Simulation summary

r2SCAN+rVV10 run on slab model of the orthorhombic Pca21 ZrO2 (111) surface (free-standing, 5 cation layers), polar axis ∥ c, double-sided NH3 adsorption at 3 per 46 Å² per face (remark: not checked against measurements) finished: mid-film polar off-centering as a proportion of bulk, measured along the bulk off-centering direction = 80 %, magnitude of the lateral cation–anion polar displacement at the film's mid-thickness = 0.231 Å, cation off-centring towards the positive face, measured relative to the anions at the film centre = 0.074 Å
r2SCAN+rVV10 run on slab model of the orthorhombic Pca21 HfO2 (101) surface (free-standing, 8 cation layers), polar axis ∥ c, double-sided NH3 adsorption at 1 per 36 Å² per face (remark: not checked against measurements; it may have no barrier to the lower form; only metastable) finished: mid-film polar off-centering as a proportion of bulk, measured along the bulk off-centering direction = 52 %, magnitude of the lateral cation–anion polar displacement at the film's mid-thickness = 0.155 Å, cation off-centring towards the positive face, measured relative to the anions at the film centre = 0.063 Å
r2SCAN+rVV10 run on slab model of the orthorhombic Pca21 Hf0.5Zr0.5O2 (101) surface (free-standing, 8 cation layers), 1 × (H⁺ attached to the negative side, F⁻ to the positive side) per 37 Å² cell, Hf and Zr occupying alternate planes, polar along c (remark: not checked against measurements) finished: mid-film polar off-centering as a proportion of bulk, measured along the bulk off-centering direction = 114 %, magnitude of the lateral cation–anion polar displacement at the film's mid-thickness = 0.235 Å, cation off-centring towards the positive face, measured relative to the anions at the film centre = 0.229 Å